First-principles data

With LDA, we obtain for ZrTiN in Cmmm (remark: doubtful: it includes the strain energy of another functional's geometry) a heat of formation of -1.7 eV per atom.

With GGA-PBE, we obtain for Al2NiRu in P4/mmm (remark: doubtful: it includes the strain energy of another functional's geometry) a heat of formation of -0.7 eV per atom.

With LDA, we obtain for AlRhTh in P-62m (remark: doubtful: it includes the strain energy of another functional's geometry) a heat of formation of -0.9 eV per atom.

With GGA-PBEsol, we obtain for PbHg3Na4Li8 in Pm-3m a heat of formation of -0.2 eV per atom.

With SevenNet-l3i5 (machine-learned potential), we obtain for NiCoHfSi2 in I-4m2 a heat of formation of -0.8 eV per atom.

Calculations on Ti2ZrHfO8 in I-4m2 with MACE-MPA-0+D3(BJ) (machine-learned potential) yield a heat of formation of -3.3 eV per atom.

With PBE+D3(BJ), we obtain for TaWS4 in Cm a heat of formation of -1.1 eV per atom.

As measured, SnO2 (P42/mnm) has a formation enthalpy of -577.6 kJ/mol, or -1.995 eV/atom (298 K). With GGA-PBE, we obtain for pyrite-type stannic oxide a heat of formation of -1.5 eV per atom.

Calculations on M'-lutetium tantalate with BLYP (remark: doubtful: it relaxed to a cell whose proportions differ from the given one's by over 8%) yield a heat of formation of -3.5 eV per atom.

With GGA-PBEsol, we obtain for W3HfO8 in C2/m a heat of formation of -2.3 eV per atom.

Calculations on NiCoFeAl in I4/mmm with GGA-PBEsol yield a heat of formation of -0.3 eV per atom.

Calculations on Mg6SbAs3 in R-3m with GGA-PBEsol yield a heat of formation of -0.4 eV per atom.

With MACE-MPA-0+D3(BJ) (machine-learned potential), we obtain for CdGeI4 in Pm a heat of formation of -0.8 eV per atom.

As measured, ZnWO4 (P2/c) has a formation enthalpy of -293 kcal/mol (298 K). With vdW-DF-cx, we obtain for wolframite-type zinc tungstate a heat of formation of -2.1 eV per atom.

Experimentally, CoTiO3 (R-3) has a formation enthalpy of -291.5 kcal/mol (298 K). With GGA-PBEsol, we obtain for ilmenite cobalt metatitanate a heat of formation of -2.1 eV per atom.

Calculations on TiGeN2O in Cc with AM05 (remark: doubtful: it includes the strain energy of another functional's geometry) yield a heat of formation of -1.3 eV per atom.

With BLYP, we obtain for Ti2SiGe3 in P2/c a heat of formation of -0.2 eV per atom.

Calculations on TaNbW2S5O3 in Cm with GGA-PBEsol yield a heat of formation of -1.2 eV per atom.

With LDA, we obtain for WTaCN in Pmm2 (remark: doubtful: it includes the strain energy of another functional's geometry) a heat of formation of -0.8 eV per atom.

Calculations on Zn8CdMgSe10 in Pm with PET-OMAD-S (machine-learned potential) yield a heat of formation of -0.7 eV per atom.

Experiment gives SiO2 (tridymite) a formation enthalpy of -217.1 kcal/mol. With PBE+D3, we obtain for silicon dioxide in Pna2_1 (remark: doubtful: it includes the strain energy of another functional's geometry) a heat of formation of -2.7 eV per atom.

Calculations on NiCoSi2 in Pmn2_1 with GGA-PBEsol (remark: doubtful: it includes the strain energy of another functional's geometry) yield a heat of formation of -0.6 eV per atom.

With MACE-MPA-0 (machine-learned potential), we obtain for SbBN2 in R3m a heat of formation of 0.3 eV per atom.

Calculations on Al6Cu2Ru in P-3m1 with GGA-PBE yield a heat of formation of -0.2 eV per atom.